{"formula": "amorphous InGaZnO4 cooled from the melt at 270 K/ps", "case": "Ga atom (bonded to 4 O; 3.26 Å from the defect) at an O vacancy (charge +2; the missing O was bonded to 1 In and 3 Zn; nearest metals Zn at 1.9 Å, Zn at 2.1 Å, In at 2.6 Å, Zn at 2.9 Å and Ga at 3.3 Å)", "xc": "r2SCAN", "remark": "such values missed their lab check; a learned potential made the glass; includes a lasting rearrangement of the glass; the sign means little, as η is near 1", "⁷¹Ga C_Q [MHz]": -15.7, "EFG tensor asymmetry": 0.98}